Calculated properties

Cu4CrSe4 (No. 121), substitutional W on the Cr site, site fraction 1/4 | PET-OMat-S (machine-learned potential) | substitutional energy: 1.17 eV
Bi2Sb4Te9 (P3m1), Pb substituting for Sb (site 2 of 4), 1 in 12 | rVV10 | substitutional energy: -0.18 eV
Mg2Ag2In (P4/mbm), Zn substituting for In, 1 in 6 | PET-OMAD-S (machine-learned potential) | substitutional energy: 0.46 eV
gamma′-Pt3Al, substitutional Cr on the Al site, site fraction 1/8 | r2SCAN meta-GGA | substitutional energy: 1.76 eV